Simulation summary

Task: estimate the r2SCAN+U+rVV10 result for NaW2O2Cl6 in Imm2.
Answer: ω_p 2.07 eV, Fermi-surface rms average of v_F 6.90 ×10⁵ m/s, product of electrical resistivity ρ and carrier mean free path λ 79.8 ×10⁻¹⁶ Ω m², ħω_p,min 0.03 eV, maximum plasma frequency 3.59 eV and resistivity–mean free path product along the best axis 26.6 ×10⁻¹⁶ Ω m²

Task: estimate the r2SCAN result for MgAg6Ga5 in C2/m.
Answer: ω_p 7.05 eV, Fermi-surface rms average of v_F 10.1 ×10⁵ m/s, product of electrical resistivity ρ and carrier mean free path λ 10.6 ×10⁻¹⁶ Ω m², ħω_p,min 6.28 eV, maximum plasma frequency 7.67 eV and resistivity–mean free path product along the best axis 8.87 ×10⁻¹⁶ Ω m²